| Crystal | Space group | System | Method | Remark | Pressure derivative of the migration barrier, dE_m/dP [Å3] | Biaxial strain sensitivity of the activation energy for migration, (001) plane, tension positive, signed minimum over orientations [meV/%] | Rate of change of the diffusion barrier with equibiaxial tensile strain in the (001) plane, highest value over orientations [meV/%] | Lowest (signed) strain coefficient of the migration energy among orientations, under uniaxial tension along [110] [meV/%] | Upper limit over orientations of the slope of hopping barrier versus tensile strain, uniaxial loading along [110] [meV/%] |
|---|---|---|---|---|---|---|---|---|---|
| AlAs | - | B diffusing interstitially, path: the lowest for long-range travel, charge -1 | r²SCAN | a rival form or path lies close; not checked against measurements | -6.6 | -29 | 96 | -114 | 91 |
| cubic Sc2O3 | Ia-3 | Sn migration by the interstitial mechanism, path: the lowest for long-range travel, charge +4 | HSE06 | a rival form or path lies close; not checked against measurements | 10.0 | -210 | -71 | -111 | 19 |
| cubic Y<sub>2</sub>O<sub>3</sub> | - | Y-vacancy-assisted migration of Y-site Ca, path: the lowest for long-range travel, charge -4 | PBEsol | the pair may not be bound; a rival form or path lies close; not checked against measurements | -1.3 | -48 | 103 | -57 | 93 |